Calculated properties

orthorhombic Co₂ZrHf₃ (Pmc2₁), (110) facet, 3.8 Å slab by HISS => DOS within ~0.2 eV of EF 0.925 states/eV per atom
Ag4CuIn (P3m1), (11-20) surface, 7.3 Å film by HSE12 => DOS within ~0.2 eV of EF 0.279 states/eV per atom